DFT results

Task: estimate the r²SCAN result for the Σ41 (910)[001] symmetric tilt grain boundary in bcc W (remark: not checked against measurements).
Answer: work of cohesion of the perfect crystal across the grain-boundary planes 8.67 J/m2

Task: estimate the r²SCAN result for the (413) twin grain boundary of β-Sn (remark: not checked against measurements).
Answer: work of cohesion of the perfect crystal across the grain-boundary planes 0.96 J/m2